Simulation summary

Al3NP2 in P-4m2, no. 115, [001] axis strained uniaxially by +1.5% by DFT-r2SCAN → mean transverse strain -0.479 %
PdPt2Sb2 in R-3m, +1% uniaxial strain along [1-100] by DFT-r2SCAN → mean transverse strain -0.411 %
SnPt2S4Se2 in P3m1, no. 156, [1-100] axis strained uniaxially by -1.5% by r2SCAN+D3(BJ) → mean transverse strain 0.644 %
Ba-Zn-Ga-Al compound BaZnGa2Al in I-4m2, no. 119, [001] axis strained uniaxially by -2% by DFT-r2SCAN → mean transverse strain 0.614 %